Simulation summary

Q: What does SevenNet-0 (machine-learned potential) give for La$_{2}$AlInO$_{6}$ (R$\bar{3}$)?
A: The formation energy is -2.90 eV per atom.

Task: estimate the RPA@r²SCAN result for LaTiFe$_{2}$Ge$_{2}$ (P$\bar{3}$m1).
Answer: formation energy -0.57 eV per atom

Task: estimate the RPA@r²SCAN result for Ag$_{2}$Se$_{3}$ (Immm).
Answer: formation energy 0.14 eV per atom

Q: What does DFT-PBEsol give for Ca$_{2}$AgSbS$_{4}$ (Imma) (Imma atomic arrangement with 62% mixed pairs)?
A: The formation energy is -1.13 eV per atom.

Q: What does SevenNet-0 (machine-learned potential) give for Sc5Bi4S (I4/mmm)?
A: The formation energy is -0.91 eV per atom.

Task: estimate the WC result for ZrTiPd$_{2}$Si$_{2}$ (I$\bar{4}$) (remark: doubtful: it includes the strain energy of another functional's geometry).
Answer: formation energy -0.26 eV per atom

Task: estimate the DFT-PBEsol result for Ga$_{3}$SbN$_{2}$As$_{2}$ (Pm).
Answer: formation energy -0.08 eV per atom

Q: What does PET-MAD-S 1.6+D3(BJ) (machine-learned potential) give for Ba$_{4}$SbTe$_{2}$F (I4/mmm)?
A: The formation energy is -2.12 eV per atom.